With r2SCAN meta-GGA, we obtain for SiO2(amorphous)/HfO2(largely crystalline) with a layer of 75% V–25% Sc mixed oxide (remark: a learned potential made the glass) a change in threshold voltage of -0.127 V, a thickness added by the inserted layer of 3.277 angstrom and an energy per cation relative to the crystalline oxide of -0.112 eV. With r2SCAN+rVV10, we obtain for P4/nmm LaOF(100) on monolayer MoSe2 (remark: this method missed its lab check) an out-of-plane static dielectric constant of the film of 15.0.